When H-terminated diamond(001) contacted by Nb₃Sn is calculated with r2SCAN, the specific interfacial energy is 1.37 J/m^2.